Calculated properties

Compound, Space group, System, Method, Remark, Result
BaAg2SnS4, I222, holes, HSE06 with spin–orbit coupling, -, maximum PF/τ at 300 K 2.9 ×10¹⁰ W/(m K² s); maximum PF/τ at 600 K 8.0 ×10¹⁰ W/(m K² s); maximum PF/τ at 900 K 14 ×10¹⁰ W/(m K² s)
SrCs2P2O7, C2/c, -, r2SCAN, -, clamped-ion dielectric permittivity ε(∞) 2.63; ionic contribution to the dielectric constant 5.07; refractive index 1.62; double refraction 0.031; electronic zero-frequency reflectivity R(0) 0.056; electronic polarizability 17.5 Å³ per formula unit
ordered AuGaSe0.5S1.5, C2, -, r2SCAN, -, position of the strongest Raman peak 212 cm^-1; area % of the strongest Raman peak 24; Raman efficiency (strongest line) 2600 ×10⁻⁹ per cm per sr; summed Raman efficiency ΣS_i (all peaks) 11000 ×10⁻⁹ per cm per sr; orientationally averaged clamped-ion permittivity 7.57
Zn2Ge2As3P, C2, at 300 K, r2SCAN, -, cubic-to-harmonic force ratio in percent at classical thermal displacements 17; four-phonon percentage of the total scattering rate of heat-carrying phonons 8; wave-like tunneling share of κL in percent 0.00
ordered Ba0.5Ca0.5P2O6, P21/c, 300 K, r2SCAN, -, phonon frequency below which 50% of the heat is carried 42 cm^-1; phonon frequency below which 90% of the heat is carried 415 cm^-1
cuspidine-type Ga2Gd4O9, -, -, r2SCAN, -, root-mean-square displacement of Gd along one axis at 298 K 0.071 Å; root-mean-square displacement of Ga along one axis at 298 K 0.068 Å; root-mean-square displacement of O along one axis at 298 K 0.087 Å
BiPtSe, P213, -, r2SCAN, -, dω_max/dP 2.4 cm-1/GPa; −d ln ω_max/d ln V 1.40; smallest Gruneisen parameter of phonon modes at 50 cm-1 and above -0.7; bulk modulus B 100 GPa
SnBeSb2, I-42d, hole transport, r²SCAN with spin–orbit coupling, "The undoped crystal's own electrons and holes change the coefficient by 10 μV/K or more up to 10¹⁹ per cm³ at 300 K, up to 10¹⁹ at 600 K and up to 10²⁰ at 900 K, and the second set's often at heavier doping and lower temperature too. Those values hang on the gap, and on giving electrons and holes the same relaxation time. r2SCAN usually makes a gap too narrow. HSE06 gives these bands a gap of 0.37 eV", Seebeck coefficient α for a doping density of 1e+18/cm³ at 600 K 16 uV/K; Seebeck coefficient α for a doping density of 1e+19/cm³ at 600 K 101 uV/K; Seebeck coefficient α for a doping density of 1e+20/cm³ at 600 K 123 uV/K
Na2MgGeO4, Pc, -, HSE06, -, clamped-ion dielectric permittivity ε(∞) 2.50; refractive index 1.58; double refraction 0.009; electronic zero-frequency reflectivity R(0) 0.051; electronic polarizability 8.50 Å³ per formula unit
elpasolite TbNaCs2Cl6, -, -, r²SCAN and r²SCAN+rVV10, -, frequency of the highest polar LO mode 297 cm^-1
olivine-type Ca2GeO4, -, electrons as charge carriers, r²SCAN with spin–orbit coupling, -, Seebeck coefficient α for a doping density of 1e+18/cm³ at 300 K -396 uV/K; Seebeck coefficient α for a doping density of 1e+19/cm³ at 300 K -206 uV/K; Seebeck coefficient α for a doping density of 1e+20/cm³ at 300 K -64 uV/K
CdZnTe2, R3m, -, r2SCAN, signs depend on the cell's orientation, frequency-doubling coefficient d33 85.3 pm/V; frequency-doubling coefficient d22 -48.5 pm/V; frequency-doubling coefficient d31 -32.5 pm/V
RuLaSi, P4/nmm, -, r2SCAN, -, Tc (μ* = 0.10) 1.6 K; Tc (μ* = 0.16) 0.50 K
InP4N7, Pmn21, -, r2SCAN, -, NN P–N separation 1.58 Å; NN In–N separation 2.73 Å
chalcopyrite CdGeP2, I-42d, holes, PBEsol on HSE06 bands with spin–orbit coupling, -, drift mobility μd at T = 300 K 550 cm²/(V s); density-of-states-weighted mobility at 300 K 110 cm²/(V s); carrier diffusion coefficient at 300 K 14 cm²/s; transport lifetime τtr at 300 K 120 fs; relative contribution of the acoustic branches to electrical resistivity (nearest 5%) 10; m*_cond(300 K) 0.37 m0
SnCdAsP, Cc, -, r²SCAN with spin–orbit coupling, "The undoped crystal's own electrons and holes change the coefficient by 10 μV/K or more up to 10¹⁸ per cm³ at 600 K and up to 10¹⁹ at 900 K, and the second set's often at heavier doping and lower temperature too. Those values, of which some even have their sign reversed, hang on the gap, and on giving electrons and holes the same relaxation time. r2SCAN usually makes a gap too narrow. HSE06 gives these bands a gap of 0.74 eV", 300 K conductivity-to-relaxation-time ratio (undoped) 0.00050 ×10¹⁸ per Ω m s; 600 K conductivity-to-relaxation-time ratio (undoped) 0.064 ×10¹⁸ per Ω m s; 900 K conductivity-to-relaxation-time ratio (undoped) 0.40 ×10¹⁸ per Ω m s